First-principles data

Formula  Space group  System  Method  Result  lab value
tetragonal TaVOs  I4mm, tetragonal  -  r2SCAN meta-GGA  volume 15.0 Å³/atom  -
hexagonal ferrous selenide  -  -  r²SCAN+rVV10  density 6.43 g/cm³; cohesive energy 4.08 eV/atom; states at Fermi level 0.622 per eV per atom  density = 6.7 g/cm³ (hexagonal, 298 K); FeSe (P4/nmm): cohesive energy = 707 kJ/mol, or 3.66 eV per atom (heats of formation)
Ge2OsS2  P21/c  -  HSE06 hybrid DFT  calculated band gap 0.84 eV  -
orthorhombic K₂Hg₂O₃  Pmmn, orthorhombic  -  r2SCAN meta-GGA  energy of formation -0.91 eV/atom  -
orthorhombic ErRhGa  Pnma, orthorhombic  -  DFT (PBE)  volume 18.8 Å³/atom  -
hexagonal hafnium(III) fluoride  P6₃/mcm, hexagonal  -  r²SCAN+rVV10  net moment 0.00 μB/atom  -
vacancy-ordered double perovskite Cs2PdBr6  Fm-3m  -  an optimally tuned hybrid (PBE-based, with a spin-orbit correction)  calculated excess of the least direct gap over the band gap, by the optimally tuned hybrid 0.11 eV  -
tetragonal TiRe₂  I4/mmm, tetragonal  -  DFT (PBE)  energy of formation -0.33 eV/atom  -
orthorhombic scandium(III) oxide  Immm, orthorhombic  spin-paired calculation  r²SCAN+U  density 3.65 g/cm³  Sc2O3 (cubic, Ia-3): density = 3.864 g/cm³ (298 K)
cubic CsRbPa₂Se₆  Fm-3m, cubic  -  Slack's formula on r²SCAN's elastic constants  lattice thermal conductivity at 300 K by Slack's formula 3.3 W/(m K)  -
hexagonal aluminum trifluoride  P-62c, hexagonal  -  r2SCAN meta-GGA  energy of formation -3.74 eV/atom  AlF3 (R-3c): formation enthalpy = -361 kcal/mol (298 K)
rhombohedral MgZn(TeO₃)₂  R3, rhombohedral  -  DFT (PBE)  volume 17.6 Å³/atom  -
monoclinic K₃Fe₂Cl₉  C2, monoclinic  transition: Néel  r²SCAN+U+rVV10 fit to orders, mean field  mean-field Néel temperature by the fit to orders 233 K  -
tetragonal CrZnAl₂  I4/mmm, tetragonal  spin-paired calculation  r2SCAN meta-GGA  bulk modulus 141 GPa  -
monoclinic KLa₂V₃O₉  C2/m, monoclinic  -  r2SCAN meta-GGA  largest atomic moment 0.93 μB; magnetisation 0.00 T; size of the spin polarisation at Fermi level 0.0 %  -
monoclinic Y₂CuMnO₆  P2₁/c, monoclinic  -  r2SCAN meta-GGA  energy of formation -2.74 eV/atom  -
trigonal Li₃EuBi₂  P-3m1, trigonal  -  r2SCAN meta-GGA  calculated band gap 0.00 eV  -
tetragonal TaPt₂  I4/mmm, tetragonal  spin-paired calculation  DFT (PBE)  bulk modulus 250 GPa  -
trigonal RbScSiO₄  P31c, trigonal  -  r2SCAN meta-GGA  energy of formation -3.10 eV/atom  -
CdCr5S8  I-4m2  -  r2SCAN meta-GGA  net moment 1.14 μB/atom  -
Cu2MnVS4  P-42m  -  r²SCANh  band gap by r2SCANh 1.27 eV; excess of the least direct gap over the band gap by r2SCANh 0.23 eV  -
orthorhombic U₃CS  Cmcm, orthorhombic  -  r2SCAN meta-GGA  net moment 0.00 μB/atom  -
tetragonal caustic soda  I4₁md, tetragonal  -  r2SCAN meta-GGA  shear modulus 20 GPa; Young's modulus 53 GPa  -
LuRe2  Fd-3m  -  r2SCAN meta-GGA  bulk modulus 226 GPa  -